Within HSE06, BaAg2PuCl8 (space group P-1) is found to have a calculated bandgap energy of 1.28 eV.
Within HSE06, Ca2Cu4Ge3Sn (space group P-4m2) is found to have a calculated bandgap energy of 0.00 eV.
AgBr6PuRb (space group P-31c) was studied in HSE06, where its calculated bandgap energy equals 1.41 eV.
Within HSE06, Li2ZrSe2S (space group Immm) is found to have a calculated bandgap energy of 1.32 eV.